{"compound": "Al3ScTe6", "space_group": "R3", "method": "r2SCAN meta-GGA", "density [g/cm³]": 5.261, "mean distance to the nearest neighbour [Å]": 2.810, "lattice constant a [Å]": 7.052, "lattice constant c [Å]": 19.61, "mean distance from Sc to its 6 nearest neighbours [Å]": 2.932, "mean distance from Al to its 6 nearest neighbours [Å]": 2.817}
{"compound": "GaIr2Ti", "space_group": "P4/mmm", "system": "aluminum dopant on a gallium site, 1 in 8", "method": "DFT (PBEsol)", "substitution energy [eV]": -0.79}
{"compound": "TaWMo2S8", "space_group": "Pm", "system": "neutral Mo vacancy (site 1 of 2), 24-atom cell", "method": "PBEsol+DMFT", "largest lasting moment of a d shell in the paramagnet [μB]": 0.116, "largest instantaneous moment of a d shell [μB]": 1.741}
{"compound": "TiW5Al2", "space_group": "P-4m2", "method": "EAM (force field)", "volume [Å³ per atom]": 17.0}
{"compound": "CuMg3Y2", "space_group": "P63/mmc", "method": "r2SCAN meta-GGA", "lattice constant a [Å]": 5.889, "lattice constant c [Å]": 9.297, "density [g/cm³]": 3.738, "mean distance to the nearest neighbour [Å]": 3.024, "shortest distance between two atoms [Å]": 2.860}
{"compound": "AuPt6W", "space_group": "P4/mmm", "system": "neutral platinum-on-tungsten antisite defect, 32-atom cell", "method": "HSE06 hybrid DFT", "density of states within about 0.4 eV of the Fermi level [states/eV per atom]": 0.661}
{"compound": "Al2Sc", "space_group": "P63/mmc", "method": "DFT (PBEsol)", "volume [Å³ per atom]": 17.8}
{"compound": "BrHN2Sr4", "space_group": "R-3m", "system": "carbon dopant on a nitrogen site, 1 in 8", "method": "DD-r²SCANH", "theoretical gap between filled and empty levels [eV]": 2.006, "net spin moment of the cell [μB]": 1, "largest spin moment on one atom [μB]": 0.654}